Calculated properties

the gas-phase reaction Y(MeCp)3 + H2O → Y(MeCp)2(OH) + MeCpH was studied in transition-state theory on PBE0-D3(BJ) (remark: not checked against measurements; the saddle lies below the separated products; the barrier from the reactants' complex may be much higher), where its log10 of the rate per molecule in s⁻¹ at a co-reactant partial pressure of 100 Pa and 200 °C equals 2.5, its log10 of the rate per molecule in s⁻¹ at a co-reactant partial pressure of 100 Pa and 300 °C equals 2.6 and its log10 of the rate per molecule in s⁻¹ at a co-reactant partial pressure of 100 Pa and 400 °C equals 2.7.
Within transition-state theory on ωB97M(2)//PBE0-D3(BJ), the gas-phase reaction BBr3 + NH3 → BBr2(NH2) + HBr (remark: not checked against measurements; the barrier from the reactants' complex may be much higher) is found to have a log10 of the rate per molecule in s⁻¹ at a co-reactant partial pressure of 100 Pa and 200 °C of 1.9, a log10 of the rate per molecule in s⁻¹ at a co-reactant partial pressure of 100 Pa and 300 °C of 2.0 and a log10 of the rate per molecule in s⁻¹ at a co-reactant partial pressure of 100 Pa and 400 °C of 2.1.
Within transition-state theory on ωB97M-V//PBE0-D3(BJ), the gas-phase reaction Ni(EtCp)2 + HF → Ni(EtCp)F + EtCpH (remark: not checked against measurements; the saddle lies below the separated products; the barrier from the reactants' complex may be much higher) is found to have a log10 of the rate per molecule in s⁻¹ at a co-reactant partial pressure of 100 Pa and 200 °C of -3.5, a log10 of the rate per molecule in s⁻¹ at a co-reactant partial pressure of 100 Pa and 300 °C of -2.4 and a log10 of the rate per molecule in s⁻¹ at a co-reactant partial pressure of 100 Pa and 400 °C of -1.7.
the gas-phase reaction Y(NMe2)3 + NH3 → Y(NH2)(NMe2)2 + HNMe2 was studied in transition-state theory on ωB97M(2)//PBE0-D3(BJ) (remark: not checked against measurements; the saddle lies below the separated products; the reactants first form a complex; the barrier from the reactants' complex may be much higher), where its log10 of the rate per molecule in s⁻¹ at a co-reactant partial pressure of 100 Pa and 400 °C equals 6.5.